First-principles data

crystal  symmetry  system  method  remark  result
reaction HCOOH* → HCO* + OH* on Rh(211) precovered with 1.7 (MeCp) per nm²  -  1.78 nm² surface supercell  r²SCAN+rVV10//rev-vdW-DF2  the same calculation in rev-vdW-DF2 missed its lab check on clean surfaces' barriers; the layer rearranges into a lower form than its reference; the layer has a lower arrangement that the search missed; the slab's lower magnetic state isn't used  activation barrier for the back reaction starting from separately adsorbed products 1.26 eV
β-Si3N4  -  Mg–Si complex (Mg(Si)–Si(N)), charge -2, spin 1/2, on the N site with 3 Si at a mean 1.74 Å, about Cs symmetry, nucleus: Mg with 4 N at 1.89 to 2.29 Å and 1 Si at 2.46 Å, part of the defect, 2.46 Å from the atom with the most spin  DD-PBE0 on HSE06 geometries  the isotropic part lacks core polarization  A_iso(²⁵Mg) -8.60 MHz; b(²⁵Mg) = (A∥ − a)/2 -2.53 MHz
amorphous In-Zn oxide (In:Zn = 2:1)  -  O atom (bonded to 3 In and 1 Zn; 3.02 Å from the defect) at interstitial H (charge -1; as a hydroxyl; nearest metals Zn at 2.5 Å, Zn at 2.6 Å, Zn at 2.6 Å, In at 2.7 Å and In at 2.8 Å)  DFT-r2SCAN  such values missed their lab check; a learned potential made the glass; it may ionize in a larger cell; metals trap two of the electrons, and in HSE06 such forms are almost never as stable as charge +1  ¹⁷O quadrupole coupling C_Q (eQV_zz/h) 2.75 MHz; quadrupolar asymmetry parameter ηQ 0.06
alpha-Al2O3  R-3c, rhombohedral  La–Y complex (La(Al)–Y(Al)), charge +2, spin 1, about C1 symmetry, nucleus: Y with 9 O at 2.03 to 2.83 Å, part of the defect, 6.12 Å from the atom with the most spin  DD-PBE0 on HSE06 geometries  the isotropic part lacks core polarization  isotropic hyperfine constant a of yttrium-89 3.79 MHz; ⁸⁹Y dipolar hyperfine coupling constant T (A∥ = A_iso + 2T) -0.17 MHz